At the PBEsol level, a neutral In vacancy (site 1 of 3) in In3GaS4 [Pm] (32-atom cell) shows a mean outward relaxation of the nearest neighbours around the defect of 0.086 Å and a displacement d_max of the most displaced host atom of 0.360 Å.
According to MACE-MPA-0 (machine-learned potential), hexagonal TaSnSe2 [P-6m2] has a modulus of rigidity (Hill average) of 22.11 GPa, a polycrystalline Young's modulus (Hill) of 59.01 GPa, a C11 of 116.3 GPa, a C12 of 39.56 GPa, a C13 of 25.39 GPa and a C33 of 122.2 GPa.
According to PBEsol, MnVP2O8F2 [P-1] has a calculated width of the largest electronic gap close to EF of 0.259 eV and a calculated energy gap between occupied and unoccupied states of 0.259 eV.
At the r²SCAN level, a neutral P-on-Al antisite (site 2 of 7) in Al7P5As2 [Cm] (42-atom cell) shows a net magnetic moment of the simulation cell (spin only) of 0.000 μ_B and a largest on-site spin moment of 0.000 μ_B.
According to SevenNet-0 (machine-learned potential), the (100) surface of La2Cr2CSi2 [I4/mmm] (7.9 Å film) has an E_surf of 0.84 J/m2.
According to PBEsol, the (10-11) surface plane of trigonal SrLa2 [P-3m1] (18.6 Å film) has an electronic DOS in a window of about ±0.2 eV centered on the Fermi energy of 1.588 states/eV per atom.
According to HSE06, neutral He at an interstitial site in tetragonal Ba2ZrS2Te2 [I4/mmm] (35-atom cell) has a calculated width of the largest electronic gap close to EF of 0.614 eV and a calculated energy gap between occupied and unoccupied states of 0.614 eV.
According to PBEsol, Ir replacing Rh (site 1 of 2) in tetragonal Rh2CoAl4 [P4/mmm] (1 in 8) has an energy of substitution of 0.01 eV.
According to PBEsol, a sheet of monoclinic Ta2CrS6 [C2/m] (2 layers) has an electronic DOS in a window of about ±0.2 eV centered on the Fermi energy of 0.280 states/eV per atom, a near-EF spin polarization of -48.03 % and a largest on-site spin moment of 2.848 μ_B.
At the HSE06 level, the (110) surface plane of cubic MgO2 [Pa-3] (3.4 Å film) shows an electron affinity χ of 2.00 eV.
According to PBEsol, Cu replacing Fe in monoclinic Mn3FeP2 [Pm] (1 in 4) (remark: doubtful) has a near-EF spin polarization of 0.23 %.
According to r²SCAN, neutral In on the Au site (5-fold site) in tetragonal Ca2Au3InAl4 [P-4m2] (30-atom cell) has a mean outward relaxation of the nearest neighbours around the defect of 0.116 Å and a displacement d_max of the most displaced host atom of 0.274 Å.
At the PBEsol level, Rb5CuBiSb [R3m] shows a longitudinal sound velocity vl (polycrystalline) of 2.201 km/s, a transverse acoustic velocity vT in polycrystalline form of 1.055 km/s and a θD from the mean sound velocity of 103.5 K.
According to HSE06, rhombohedral RbLi2BiCl6 [R-3] has a calculated electronic band gap of 4.77 eV.
According to LDA, a sheet of trigonal InGeTe3 [P-31m] (1 layer) has a valence band maximum below the vacuum level of 5.47 eV.
According to PBEsol, Ni replacing Al in zinc-blende AlP (1 in 27) (remark: doubtful: the moment doesn't fit the electron count, so bands are partly filled on this k-mesh) has a net magnetic moment of the simulation cell (spin only) of 1.25 μ_B and a largest on-site spin moment of 0.493 μ_B.